Simulation summary

Formula & Case & Theory & Ti-I distance (bond that the reaction breaks) [Å] & Ti-I Mayer bond order (bond that the reaction breaks) & Al-C distance (bond that the reaction breaks) [Å] & Al-C Mayer bond order (bond that the reaction breaks) & Ti-C distance (bond that the reaction forms) [Å] & Ti-C Mayer bond order (bond that the reaction forms) \\
\hline
gas-phase Ti(CH3)3I + Al(CH3)3 ligand-exchange product complex before dissociation into Ti(CH3)4 and Al(CH3)2I & multiplicity = 1 & ωB97X-D3(BJ) & 2.85 & 0.59 & 2.03 & 0.75 & 2.47 & 0.43 \\